the reaction 5 Mo(C6H6)2(g) + 6 SiH3Cl(g) → Mo5Si3(s) + 10 C6H6(g) + 3 SiCl2(g) + 9 H2(g) / rev-vdW-DF2 (remark: this method missed its lab check, putting depositions too far uphill) / electronic energy of reaction -7.08 eV / Gibbs free energy change at 200 °C for gaseous reactants and products each at 1 bar -14.56 eV / Gibbs free energy change at 300 °C for gaseous reactants and products each at 1 bar -16.03 eV / Gibbs free energy change at 400 °C for gaseous reactants and products each at 1 bar -17.50 eV
TiO₂ (anatase, 24 f.u.) with 2 of the Ti sites occupied by Ga and 1 of the O sites vacant, minimum-energy configuration among those sampled, fully optimized, Pm symmetry, axes as in undistorted anatase, ordered a ≤ b / r²SCAN+rVV10 (remark: not checked against measurements; an anion lies between two sites, so this means little; includes local shifts around the defects) / mean Ti polar displacement along the a axis 0.000 angstrom / site-averaged Ti polar displacement δb 0.026 angstrom / average c-axis polar displacement of titanium atoms 0.018 angstrom / ionic polarization calculated from formal charges 5.6 μC cm⁻²